Ni12Ca2As7 [P-6] (after r2SCAN structural relaxation) was studied in r2SCAN+SOC + Boltzmann transport with a constant relaxation time (remark: the same calculation in r2SCAN missed its lab check on Hall coefficients for a constant mean free path; the mean Hall coefficient's sign depends on the scattering that is assumed; so anisotropic that a polycrystal's value can lie far from the mean), where its 295 K ordinary Hall coeff. (low field, B along a, − for electrons, + for holes) equals 2.07 ×10⁻¹⁰ m³/C, its ordinary Hall resistivity per unit field ρ_H/B at 295 K for weak B along c (negative for electron-like conduction) equals -3.33 ×10⁻¹⁰ m³/C and its orientationally averaged weak-field ordinary Hall coefficient at 295 K equals 0.273 ×10⁻¹⁰ m³/C.